| Crystal | Symmetry | Theory | S-wave velocity of the polycrystalline material [km/s] | Elastic-constant Debye temperature TD [K] |
|---|---|---|---|---|
| La4Ir4Zn3Pd | P2/m | PET-OMAD-S (machine-learned potential) | 1.746 | 220.6 |
| FrRbK2BrCl3 | Pm | PET-MAD-S 1.6 (machine-learned potential) | 1.621 | 160.6 |
| KLi2Sb | Pmmn | DFT (LDA) | 2.196 | 246.6 |
| CoRuPt2Ni3 | Imm2 | PET-OMat-S (machine-learned potential) | 2.645 | 376.8 |
| AgAuCdO4 | P-1 | MACE-MPA-0 (machine-learned potential) | 2.035 | 287.4 |
| Y8O5N | C222 | MACE-MPA-0 (machine-learned potential) | 3.256 | 422.5 |
| MgCdHg8S8Se2 | C2 | MACE-MPA-0 (machine-learned potential) | 1.472 | 163.7 |
| CdAl4AsP3S | Pm | PET-OMAD-S (machine-learned potential) | 3.329 | 397.2 |
| Cr4Ru8Be3Sn | Pm-3m | DFT-PBEsol | 3.307 | 476.9 |
| TaTi3Mo5 | Cm | EAM (force field) | 3.067 | 401.7 |
| Fe4Pt3Ni | P4/mmm | DFT-PBEsol | 2.782 | 395.0 |
| Ba2Ta2O7 | C2/m | DFT-PBEsol | 1.662 | 205.3 |